Calculated properties

Task: estimate the r²SCAN+rVV10 result for two layers of pseudomorphic Cu on W(110) (remark: the added element's arrangement is assumed).
Answer: εd (surface-layer Cu, EF = 0) -2.30 eV